DFT results

[DFT-PBE] Ti₃Bi (#194): N(E) within ~0.2 eV of E_F = 1.594 states/eV per atom
[rSCAN] NaMoS3 (Pm-3m), at 3 GPa: N(E) within ~0.2 eV of E_F = 0.494 states/eV per atom
[DFT-PBEsol] Zr₂Ag (#139), at 4.5 GPa: N(E) within ~0.2 eV of E_F = 0.686 states/eV per atom, mean Fermi speed = 4.098 10⁵ m/s, direction-averaged ω_p = 4.478 eV, ab-plane unscreened plasma frequency = 4.306 eV, Drude ħω_p (c-axis component) = 4.803 eV, orientation-averaged ρλ product = 12.41 10⁻¹⁶ Ω m²
[DFT-PBEsol] Co₃Pt₂Cu₃ (#115): N(E) within ~0.2 eV of E_F = 1.113 states/eV per atom, electron spin polarization in an energy window around E_F = -65.43 %, largest local magnetic moment (spin contribution) = 1.769 Bohr magnetons
[TPSS] Mg₂AsTe₂ (#194), at 6 GPa: N(E) within ~0.2 eV of E_F = 0.660 states/eV per atom
[LDA+SOC] NaInI₄ (#156): N(E) within ~0.2 eV of E_F = 0.554 states/eV per atom
[LAK] HfTaTi₂Si₄ (#47), at 12 GPa: N(E) within ~0.2 eV of E_F = 0.485 states/eV per atom
[DFT-PBEsol] ZrSiS₄ (#166): N(E) within ~0.2 eV of E_F = 0.444 states/eV per atom
[DFT-PBE] MoZr₂VN₄ (#99), on the lattice of HfZr2VN4: N(E) within ~0.2 eV of E_F = 0.642 states/eV per atom, electron spin polarization in an energy window around E_F = 14.57 %, largest local magnetic moment (spin contribution) = 1.457 Bohr magnetons
[DFT-r2SCAN] CsCl-type TiRu, +1.6% biaxial strain in the (110) plane: N(E) within ~0.2 eV of E_F = 0.240 states/eV per atom, mean Fermi speed = 6.535 10⁵ m/s, E(ε) − E(0) = 8.662 meV/atom, average of the two in-plane principal stresses (tension taken as positive) = 5.813 GPa
[DFT-PBEsol] MnFeNi6 (P4/mmm), +1.2% biaxial strain in the (110) plane: N(E) within ~0.2 eV of E_F = 0.755 states/eV per atom, electron spin polarization in an energy window around E_F = -35.75 %, largest local magnetic moment (spin contribution) = 3.243 Bohr magnetons, E(ε) − E(0) = 4.040 meV/atom, average of the two in-plane principal stresses (tension taken as positive) = 4.991 GPa
[DFT-r2SCAN] ordered W₀.₅Mo₀.₅ (#40), -0.8% biaxial strain in the (010) plane: N(E) within ~0.2 eV of E_F = 0.367 states/eV per atom, E(ε) − E(0) = 3.265 meV/atom, average of the two in-plane principal stresses (tension taken as positive) = -3.941 GPa
[DFT-PBEsol] CuCo (R-3m): N(E) within ~0.2 eV of E_F = 1.006 states/eV per atom, mean Fermi speed = 3.333 10⁵ m/s, electron spin polarization in an energy window around E_F = -65.57 %, largest local magnetic moment (spin contribution) = 1.515 Bohr magnetons
[DFT (LDA)] rock-salt VN (Fm-3m): N(E) within ~0.2 eV of E_F = 0.790 states/eV per atom, mean Fermi speed = 4.714 10⁵ m/s
[DFT-r2SCAN] RuCoPtSi₆ (#156): N(E) within ~0.2 eV of E_F = 0.331 states/eV per atom
[DFT-r2SCAN] Pt2Pd2GeSi3 (Pm), at 15 GPa: N(E) within ~0.2 eV of E_F = 0.218 states/eV per atom
[revPBE] YBaCuFeO₅ (#99), +3% uniaxial strain along [001], other dimensions held: N(E) within ~0.2 eV of E_F = 0.204 states/eV per atom, electron spin polarization in an energy window around E_F = -14.61 %, largest local magnetic moment (spin contribution) = 3.180 Bohr magnetons
[WC] PbSnTe₂ (#51), +0.5% biaxial strain in the (001) plane (remark: doubtful): N(E) within ~0.2 eV of E_F = 0.099 states/eV per atom
[DFT-PBE] NbWTe₄, two-dimensional structure (remark: doubtful: the average over energy may be far from the value at the Fermi level itself, and can even change the other way): N(E) within ~0.2 eV of E_F = 0.668 states/eV per atom
[DFT-PBEsol] 1T-TaS₂, +1% uniaxial strain along [1-100], other dimensions held: N(E) within ~0.2 eV of E_F = 0.484 states/eV per atom, mean Fermi speed = 5.433 10⁵ m/s
[WC] Nb₃VC₄ (#221): N(E) within ~0.2 eV of E_F = 0.446 states/eV per atom
[DFT-PBEsol] As (#221): N(E) within ~0.2 eV of E_F = 0.442 states/eV per atom
[DFT-PBEsol] Hf3ZrN4 (C2/m), -2% uniaxial strain along [001]: N(E) within ~0.2 eV of E_F = 0.292 states/eV per atom, E(ε) − E(0) = 5.484 meV/atom, σ_uniaxial (tensile > 0) = -7.688 GPa
[DFT-PBEsol] Na₂HgSn (#216): N(E) within ~0.2 eV of E_F = 0.157 states/eV per atom, mean Fermi speed = 8.067 10⁵ m/s